MS0 run on Cr2Pt3 (I4/mmm) (remark: doubtful) finished: net magnetic moment = 1.04 μB per atom
PET-OMAD-S (machine-learned potential) run on ordered ZnSn0.5Si0.5Sb2 (No. 82) finished: shear modulus (Hill average) = 25.40 GPa, Young's modulus (Hill average) = 65.33 GPa, elastic constant C11 = 72.86 GPa, elastic constant C12 = 40.02 GPa, elastic constant C13 = 39.79 GPa, elastic constant C33 = 73.24 GPa
HSE06+D3 run on AsOF (No. 9), +3% biaxial strain in the (100) plane, other dimensions held finished: mean distance to the nearest neighbour = 1.773 Å, shortest distance from F to its first shell of neighbours = 1.778 Å, longest distance from F to its first shell of neighbours = 1.778 Å
PBEsol run on CsH3Zn2S2O10 (No. 12) finished: bulk modulus = 26 GPa
r2SCAN run on ordered ZnSn0.5Ge0.5P2 (No. 5), C2 order finished: volume = 21.2 Å³ per atom
r2SCAN run on Mg3SnPb2As3Sb3 (No. 8) finished: density = 5.200 g/cm³, mean distance to the nearest neighbour = 2.673 Å, lattice constant a = 7.753 Å, lattice constant b = 13.43 Å, lattice constant c = 7.783 Å, β of the conventional cell = 109.5 °
PBEsol run on Hf2ZrGeO8 (No. 121) finished: volume = 10.7 Å³ per atom
PET-OMAD-S+D3(BJ) (machine-learned potential) run on ordered AlP0.25As0.75 (No. 38), on the lattice of Ga4PAs3 finished: bulk modulus = 82 GPa